Calculated properties

compound, space group, case, functional, remark, result
La3Pt4Zn4, "C2/m, no. 12", "neutral lanthanum-site vacancy (12-fold site), supercell size: 33 atoms, reference: pure elements", PET-MAD-S 1.6 (machine-learned potential), -, formation enthalpy 3.22 eV
Co4Pt5Ni, "P4/mmm, no. 123", "(110) surface plane, slab thickness = 3.8 Å", r2SCAN, -, magnetic moment 1.19 Bohr magnetons per atom
Ir2Ga, "P2/m, no. 10", -, rev-vdW-DF2, -, average DOS within approximately ±0.4 eV of the Fermi level 0.580 states/eV per atom
YCuSi, P63/mmc, "neutral Y vacancy, 24-atom cell", r2SCAN+D3(BJ)-ATM, -, average DOS within approximately ±0.4 eV of the Fermi level 0.439 states/eV per atom
Rh2ZnGe, "P4/mmm, no. 123", "(110) surface plane, slab thickness = 4.2 Å", r2SCAN, -, avg. NN distance rNN 2.558 angstrom; vertical distance between the film's topmost and bottommost nuclei 2.293 angstrom; minimum nearest-neighbour distance 2.550 angstrom
Ca4AlSn3, "I4/mcm, no. 140", -, HSE06, -, computed bandgap energy 0.00 eV
KLiMgO2, "C2/m, no. 12", "(110) surface plane, slab thickness = 9.5 Å", LDA, doubtful: it includes the strain energy of another functional's geometry, surface energy 1.35 J/m²
CrPt4Cu3, "C2/m, no. 12", "nickel-on-copper substitution (next to 4 Cr and 8 Pt), 1 of 12 replaced", r2SCAN, -, average DOS within approximately ±0.4 eV of the Fermi level 0.658 states/eV per atom; total spin magnetic moment of the cell 13.59 μB; largest on-site spin moment 2.989 μB
V4MoCr3, "Pmmm, no. 47", "iron-on-chromium substitution (14-fold site), 1 of 12 replaced", PET-OMat-S (machine-learned potential), -, substitution energy E_sub -0.43 eV
YbAl2Ge2, P-3m1, -, HSE12s+SOC, -, average DOS within approximately ±0.2 eV of the Fermi level 0.107 states/eV per atom
Cs2AuAs, Cmcm, "neutral Au vacancy, 32-atom cell, from the pure elements", r2SCAN, -, formation enthalpy 1.66 eV
bismuth telluride, "Pnma, no. 62", "isolated sheet, 1-layer slab", HSE06+D3, -, cleaving energy 0.24 J/m²